Calculated properties

Crystal & Space group & Case & Theory & Median free path ℓ of the phonons that carry heat [nm] & Median group velocity v$_{g}$ of the heat carriers [km/s] & Median τ$_{ph}$ (heat carriers) [ps] \\
\hline
Lu$_{2}$O$_{4}$ & C2/m, no. 12 & at 600 K & r²SCAN & 29 & 2.7 & 9.6 \\
PdS$_{3}$Si & C2/m, no. 12 & at 300 K & r2SCAN+rVV10 & 66 & 3.0 & 19 \\
cobalt monoxide & R-3m, no. 166 & at 600 K & r2SCAN+U & 8.6 & 3.4 & 2.6 \\
Ca$_{5}$FSb$_{3}$ & I4/mcm, no. 140 & at 300 K & r2SCAN+rVV10 & 11 & 2.2 & 4.7 \\
MnO$_{6}$Sc$_{2}$V & P1, no. 1 & at 600 K & r2SCAN+U & 20 & 4.0 & 4.3 \\
MgAlO(PO4) & P21/c & at 300 K & r²SCAN & 72 & 3.8 & 16 \\
Bi2Fe4O9 & Pbam & at 600 K & r2SCAN+U & 27 & 2.2 & 9.0 \\
BBaCuLaO$_{5}$ & P4bm, no. 100 & at 300 K & r²SCAN & 14 & 2.6 & 5.9 \\
LaGaSe2 & Pm & at 300 K & r2SCAN+rVV10 & 28 & 2.3 & 11 \\
MgZnNI & Pnma & at 600 K & r²SCAN & 4.7 & 2.1 & 3.4 \\
FeO$_{3}$Sr$_{2}$ & Immm, no. 71 & at 600 K & r2SCAN+U & 10 & 3.2 & 2.8 \\
leiteite (zinc metaarsenite) & - & at 300 K & r2SCAN+rVV10 & 27 & 1.9 & 14 \\
La3Si2O8Cl & C2/c & at 300 K & r²SCAN & 8.9 & 2.4 & 3.5 \\
ordered GaAs$_{0.875}$P$_{0.125}$ & F-43m, no. 216 & at 600 K & r²SCAN & 150 & 2.6 & 56 \\
Cl$_{7}$CsTi$_{2}$ & P2$_{1}$/m, no. 11 & at 600 K & r2SCAN+U+rVV10 & 3.5 & 1.6 & 2.4 \\
InLa$_{3}$MnS$_{7}$ & P6$_{3}$, no. 173 & at 300 K & r²SCAN & 43 & 2.2 & 14 \\
Rb2Cu2TiS4 & P42/mcm & at 300 K & r²SCAN & 19 & 2.1 & 9.4 \\
strontium metaphosphate & P2$_{1}$/c, no. 14 & at 600 K & r²SCAN & 1.6 & 2.2 & 0.86 \\
AsBiMnO$_{5}$ & P-1, no. 2 & at 300 K & r2SCAN+U & 35 & 2.2 & 14 \\
BClN$_{2}$Sr$_{2}$ & Pnma, no. 62 & at 300 K & r²SCAN & 13 & 1.9 & 7.4 \\
Bi$_{2}$Mg$_{4}$O$_{9}$ & P-3c1, no. 165 & at 600 K & r²SCAN & 39 & 3.2 & 8.3 \\
Sr3GaN3 & P63/m & at 300 K & r²SCAN & 48 & 2.8 & 16 \\
Li$_{3}$N$_{4}$Sr$_{2}$Ta & Pnnm, no. 58 & at 300 K & r²SCAN & 37 & 2.9 & 11 \\
OSe$_{3}$Te & P1, no. 1 & at 300 K & r2SCAN+rVV10 & 14 & 1.5 & 8.3 \\